First-principles data

Formula	Space group	Case	Theory	Remark	Result
Pt3CuAl6	No. 156	-	r²SCAN	-	density of electronic states g(E) within roughly 0.2 eV on either side of the Fermi level 0.180 states/eV per atom
(101)-oriented Ga2SnBi2 surface	No. 139	slab thickness = 3.7 Å	r²SCAN	-	vacuum work function 4.40 eV
ScPt2Si2	P4/nmm	Ta substituting for Sc, 1 in 8	HSE06	doubtful: it includes the strain energy of another functional's geometry	ΔE_sub 2.00 eV
(100)-oriented WRh2Cu surface	No. 139	slab thickness = 7.7 Å	PBEsol	-	density of electronic states g(E) within roughly 0.2 eV on either side of the Fermi level 1.034 states/eV per atom
PdAl	No. 198	Mg at the Pd position, with 6.25% magnesium	PBEsol+D3(BJ)	-	density of electronic states g(E) within roughly 0.4 eV on either side of the Fermi level 0.169 states/eV per atom
(100)-oriented VNbO4 surface	No. 113	slab thickness = 4.7 Å	PBEsol	-	surface formation energy 1.10 J/m^2
triclinic BiTaO4	-	Fe at the Ta position (site 1 of 2), 1/4 substitution	PBEsol	doubtful: the cell isn't fully relaxed	ΔE_sub 7.08 eV
(11-20)-oriented KAgF6 surface	No. 166	slab thickness = 3.8 Å	r²SCAN	-	ionization potential (IP) 9.91 eV